Calculated properties

calcite-type AlBO3
functional: HSE06@PBE
theoretical min. direct gap: 8.113 eV